Calculated properties

With r2SCAN, we obtain for copper occupying aluminum sites at a Σ7 (321)/[-111] symmetrical tilt boundary in RuAl with the CsCl structure (1.0 solute atoms/nm²) a minimum Cu-Ru distance of 2.51 Å, a minimum Cu-Al distance of 2.60 Å, a Cu solute Bader net charge of -0.09 e and a Δδ$_n$ (normal expansion, relative to clean GB) of -0.03 Å.